At the r2SCAN level, SrIn7 (space group P4/mmm) shows a formation enthalpy of -0.2 eV atom⁻¹.